At the r²SCAN level, trigonal S3SrY2 in P-3m1 (P-3m1 ordered phase, 33% dissimilar pairs) shows a lattice parameter along the a axis of 4.007 angstrom, a cell length c of 9.890 angstrom, a mass per unit volume of 4.368 g/cc and a mean nearest-neighbor separation of 2.809 angstrom.
At the LAK level, TaRh in Pm-3m shows a V/N of 16.6 Å^3/atom.